Simulation summary

crystal; symmetry; method; remark; formation energy [eV/atom]
monoclinic Si3Ge3N8; Pm; DFT (LDA); doubtful: it includes the strain energy of another functional's geometry; -0.97
NiAs-type CrTe; P6_3/mmc; DFT-PBE; doubtful: it includes the strain energy of another functional's geometry; -0.11
tetragonal Ag2InSn; P4/mmm; AM05; doubtful: it includes the strain energy of another functional's geometry; 0.03
orthorhombic PtPdGeSi; Pmc2_1; SevenNet-l3i5 (machine-learned potential); -; -0.53
cubic Li2MgTl; Fm-3m; optB86b-vdW; doubtful: it includes the strain energy of another functional's geometry; -0.20
tetragonal Hg3SeTe2; I-4m2; DFT-PBE; doubtful: it includes the strain energy of another functional's geometry; -0.16
Al2GaP2As; P3m1; DFT (r2SCAN); -; -0.62
monoclinic Ti2WSi2Ge4; C2; PET-OMAD-S (machine-learned potential); -; -0.41
monoclinic MoReSe4; Cm; DFT-PBE; doubtful: it includes the strain energy of another functional's geometry; -0.37
hexagonal Be2Cr; P6_3/mmc; DFT-PBE; doubtful; -0.22
cubic V4Fe4Bi3As; P-43m; SevenNet-l3i5 (machine-learned potential); -; 0.12
ilmenite CdSnO3; R-3; vdW-DF; -; -1.50
trigonal Al3PAsSb; P3m1; DFT (LDA); doubtful: it includes the strain energy of another functional's geometry; -0.37
SnGe3O8; C2/m; MACE-MPA-0 (machine-learned potential); -; -1.76
orthorhombic Al3P2As; Pmn2_1; PET-OMAD-S (machine-learned potential); -; -0.52
monoclinic Pd2TeS3; P2_1; PW91; doubtful: it includes the strain energy of another functional's geometry; -0.13